TiSi3C4 [Pmm2, #25] was studied in r2SCAN, where its heat of formation equals -0.3 eV atom⁻¹.
AgRhCa2N [P4/mmm, #123] was studied in HSE06, where its heat of formation equals -0.5 eV atom⁻¹.
NiRu3 [Pmm2, #25] was studied in MACE-MPA-0 (machine-learned potential), where its heat of formation equals 0.1 eV atom⁻¹.
Zr2TiC3 [I4/mmm] was studied in LDA, where its heat of formation equals -0.9 eV atom⁻¹.
In the lab, CoSi2 (Fm-3m) shows a formation enthalpy of -24.6 kcal/mol (298 K). CoSi2 [I4/mcm] was studied in SevenNet-0 (machine-learned potential), where its heat of formation equals -0.4 eV atom⁻¹.
GaZnMgAgS4 [I-4, #82] was studied in LDA, where its heat of formation equals -0.9 eV atom⁻¹.
BaSr3S4 [P4/mmm, #123] was studied in r2SCAN, where its heat of formation equals -2.4 eV atom⁻¹.
Within PBEsol, Hg6S2Se3Te [P3m1] is found to have a heat of formation of -0.2 eV atom⁻¹.
Within MACE-MPA-0 (machine-learned potential), HgCdMg2SSe3 [Amm2, #38] is found to have a heat of formation of -0.8 eV atom⁻¹.
Within RPA@r²SCAN, Ni2ZrSi2 [I4/mmm, #139] is found to have a heat of formation of -0.7 eV atom⁻¹.
Within rSCAN, Al3Ru2Ta [P4mm, #99] (remark: doubtful: it includes the strain energy of another functional's geometry) is found to have a heat of formation of -0.6 eV atom⁻¹.
Within r²SCAN+rVV10, Co2SrAs2 [I4/mmm, #139] is found to have a heat of formation of -0.6 eV atom⁻¹.
Rb2InBiBr6 [R3] was studied in r²SCAN+SOC (remark: doubtful: it includes the strain energy of another functional's geometry), where its heat of formation equals -1.4 eV atom⁻¹.
BiSc2NaO6 [R3, #146] was studied in r²SCAN+D3(BJ)-ATM, where its heat of formation equals -2.6 eV atom⁻¹.
Within HSE06, ScRuCoP2 [I-4m2] (remark: doubtful: it includes the strain energy of another functional's geometry) is found to have a heat of formation of -1.0 eV atom⁻¹.
Within LDA, GeSn3O4 [Amm2, #38] (remark: doubtful: it includes the strain energy of another functional's geometry) is found to have a heat of formation of -1.5 eV atom⁻¹.
KBeSb [P-6m2] was studied in HSE06 (remark: doubtful: it includes the strain energy of another functional's geometry), where its heat of formation equals -0.3 eV atom⁻¹.
La2OS2 [Ibam, #72] was studied in TM, where its heat of formation equals -2.8 eV atom⁻¹.
Experimentally, Na2TeO4 (phase not stated) has a formation enthalpy of -313 kcal/mol (298 K). Na2TeO4 [I-42m] was studied in SCAN+rVV10, where its heat of formation equals -1.5 eV atom⁻¹.
Within mBEEF, LaGaGe [P6/mmm] (remark: doubtful: it includes the strain energy of another functional's geometry) is found to have a heat of formation of -0.8 eV atom⁻¹.
Ca2SiSe2S2 [Cc, #9] was studied in r²SCAN+D3(BJ) (remark: doubtful: it includes the strain energy of another functional's geometry), where its heat of formation equals -1.7 eV atom⁻¹.
Al2In2PN3 [P3m1, #156] was studied in LDA (remark: doubtful: it includes the strain energy of another functional's geometry), where its heat of formation equals -0.6 eV atom⁻¹.
Within vdW-DF2, ZrHfS3Te [Cm, #8] is found to have a heat of formation of -1.5 eV atom⁻¹.
Sn2BaTe3 [P-3m1, #164] was studied in rev-vdW-DF2 (remark: doubtful: it includes the strain energy of another functional's geometry), where its heat of formation equals -0.8 eV atom⁻¹.